{"formula": "Ca2CrO4", "sg": "I4/mmm", "case": "alternating spin-up and spin-down (001) planes", "xc": "DFT-PBEsol", "electronic DOS in a window of about ±0.4 eV centered on the Fermi energy [states/eV per atom]": 0.309, "maximum site-projected spin moment [Bohr magnetons]": 1.609, "ΔE vs. ferromagnetic start [meV per Cr atom]": -7.59}